r²SCAN+rVV10 run on (0001)-oriented C40 tantalum disilicide surface (P6422), 10.9 Å film finished: computed band gap = 0.00 eV [experiment: bulk TaSi2 (P6222): band gap 0 eV (a metal, no gap)]